[HSE06 at r²SCAN's lattice] aluminum nitride (AlN), B_{Al}-Sc_{Al} pair, charge 0, C1 symmetry: mean distance from B to 3 N neighbours (for the defect's B) = 1.648 Å